According to MACE-MPA-0 (machine-learned potential), orthorhombic ordered PbZr0.5Hf0.5O3 in Pmm2 (-2% biaxial strain in the (001) plane) has a volume of 14.7 Å³ per atom.
At the rev-vdW-DF2 level, NbWMo2S8 in Pmm2 (-1% uniaxial strain along [010]) shows a volume of 18.0 Å³ per atom.